First-principles data

At the PET-MAD-S 1.6 (machine-learned potential) level, Zr2NbCN2 (Imm2) shows a Hill shear modulus of 141.1 GPa, a VRH-averaged elastic modulus E of 350.3 GPa, a Hill-averaged Poisson ratio of 0.241, a longitudinal acoustic velocity (polycrystalline average) of 7.538 km/s, a vt (polycrystal) of 4.400 km/s and a Debye temperature from elastic constants of 635.0 K. At the DFT-r2SCAN level, FeSbO4 (F222) shows a max. atomic spin moment ms of 3.840 Bohr magnetons. At the HSE06@PBE level, cotunnite-type SrH2 (Pnma) shows a calculated electronic band gap of 4.22 eV. At the PBE+D3 level, the (100) tetragonal SnMg2SiN4 surface (I-4, no. 82) (11.8 Å film) shows a calculated electronic band gap of 0.22 eV. At the DFT-PBE level, monoclinic Al6Co (C2/m, no. 12) (remark: without LO-TO splitting) shows a highest-frequency Γ mode without LO–TO splitting of 355 cm⁻¹. According to HSE06@PBE, a slab cut parallel to the (110) plane of zinc(II) selenide (ZnSe) (about 10 Å thick, with O for the outermost Se) has a calculated electronic band gap of 1.37 eV. At the PET-MAD-S 1.6 (machine-learned potential) level, a neutral Te vacancy in ZrTe2 (P-3m1) (under -0.75% of biaxial strain in the (0001) plane, 27-atom cell, Zr-rich) (remark: doubtful: it includes the strain energy of another functional's geometry) shows an E_form of 0.71 eV. At the PBE+D3(BJ) level, SnPtS3Se (Pm) shows a hole eff. mass (directional harmonic avg.) of 0.396 mₑ, a Hill shear modulus of 28.83 GPa, a VRH-averaged elastic modulus E of 71.10 GPa and a Hill-averaged Poisson ratio of 0.233.